## cubic HgRh₂O₄ in Fd-3m
r2SCAN results
remark: without LO-TO splitting
ω_max(Γ): 603 cm-1